Simulation summary

Task: estimate the r²SCAN molecular dynamics result for the recoil ejection of Cu from the surface of initially bare Cu(100), then modified (added Cl: 1.0 per nm²) (kick along the outward normal to the Cu atom, which has 8 Cu-Cu and 1 Cu-Cl bonds to the surface and lies 1.67 Å below the highest atom, 1.01 nm² cell at 0 K) (remark: this method missed its lab check on differences between elements' cohesive energies; it probably has to squeeze past another atom; from the kinematics of one elastic head-on hit from behind, so not a sputtering threshold).
Answer: lowest helium-ion bombardment energy capable of producing the threshold recoil 23.3 eV, lowest neon-ion bombardment energy capable of producing the threshold recoil 7.10 eV, lowest argon-ion bombardment energy capable of producing the threshold recoil 5.48 eV, lowest krypton-ion bombardment energy capable of producing the threshold recoil 5.30 eV, lowest xenon-ion bombardment energy capable of producing the threshold recoil 5.91 eV and lowest primary electron energy able to impart the threshold recoil 133 keV